Calculated properties

DFT-r2SCAN predicts that the (10-1) surface of Ba5B4O10F2 [C2/c] (ending in Ba over O) has an outer atoms move out from slab middle (Ba) of -0.11 Å.